First-principles data

compound, symmetry, case, functional, calculated band gap [eV]
tetragonal HfCoGe2, P4/nmm, under biaxial strain of +1.5% in the (110) plane, PBEsol+DMFT, 0.00
BaAu2AlGe, F222, -, MS-PBEl, 0.00